Computed values

According to r2SCAN, Ag$_2$ZnIn$_2$S$_5$ (C222$_1$, #20) has a density ρ of 4.74 g/cm3, an energy relative to competing phases of 14 meV/atom and an energy of cohesion of 3.32 eV per atom.
According to r2SCAN+rVV10, CuGa$_2$AsTe$_2$ (I-4m2, #119) has a density ρ of 5.82 g/cm3, an energy relative to competing phases of 17 meV/atom and an energy of cohesion of 3.39 eV per atom.
According to r2SCAN, hexagonal PtPb has a density ρ of 14.97 g/cm3, an energy relative to competing phases of -60 meV/atom, an energy of cohesion of 4.56 eV per atom and a Fermi-level density of states of 0.48 per eV per atom.
According to optB86b-vdW, CaCu5-type SrCu$_5$ (P6/mmm, #191) has a density ρ of 7.10 g/cm3, an energy relative to competing phases of -22 meV/atom and a Fermi-level density of states of 0.48 per eV per atom.